Simulation summary

| Formula | Space group | System | Theory | Result | experiment |
|---|---|---|---|---|---|
| PdV4S8 | I-4m2 | double counting: fixed, kelvin: 600 | PBEsol+DMFT at 600 K with a fixed double counting, paramagnetic | DMFT gap in the paramagnetic phase 0.0 eV; mass enhancement m*/m from DFT+DMFT 1.9; Sommerfeld coefficient γ per formula unit from DMFT 75.3 mJ/(mol K²); largest screened local moment along one axis from paramagnetic DMFT 0.9 μ_B; highest DMFT-calculated instantaneous local moment along the quantization axis 1.99 μ_B | - |
| RaZn<sub>2</sub>Si<sub>2</sub> (radium zinc silicide) | I4/mmm | - | r²SCAN | crystal density 6.40 g/cc; ΔE vs. competing phases 23 meV atom⁻¹; cohesion energy 2.99 eV atom⁻¹; DOS at the Fermi level 0.18 per eV per atom | - |
| NH<sub>4</sub>GeCl<sub>3</sub> | R3m | - | r2SCAN+D4 | mean atomic volume 17 Å3/atom | - |
| Ta<sub>2</sub>SiO<sub>7</sub> | P2<sub>1</sub> | - | GGA-PBE | ΔE<sub>f</sub> -2.8 eV atom⁻¹ | - |
| EuCuAs | I41md | - | GGA-PBE | crystal density 7.56 g/cc; ΔE vs. competing phases 25 meV atom⁻¹; cohesion energy 3.65 eV atom⁻¹; DOS at the Fermi level 0.80 per eV per atom | - |
| ScUS<sub>3</sub> (scandium uranium sulfide) | Cmcm | - | r2SCAN+rVV10 | ΔE<sub>f</sub> -2.1 eV atom⁻¹ | - |
| KLi<sub>4</sub>Br<sub>5</sub> (potassium lithium bromide) | Cmc2<sub>1</sub> | - | r2SCAN+rVV10 | mean atomic volume 28 Å3/atom | - |
| Zr<sub>2</sub>Cu<sub>3</sub>Al<sub>3</sub> intermetallic | Im-3m | - | r²SCAN | ΔE<sub>f</sub> -0.3 eV atom⁻¹ | - |
| monoclinic sodium manganese dioxide | - | - | r2SCAN+U | crystal density 4.23 g/cc | NaMnO2 (β, Pmmn): density = 4.2 g/cm³ |
| Ru2Be2Si | I4/mmm | - | r²SCAN | ΔE<sub>f</sub> -0.2 eV atom⁻¹ | - |
| CoRuO4 | I41md | - | r2SCAN+U | mean atomic volume 10 Å3/atom | - |
| TaCo<sub>2</sub> intermetallic | Fd-3m | no spin | r²SCAN | shear modulus μ 139 GPa; E 357 GPa | - |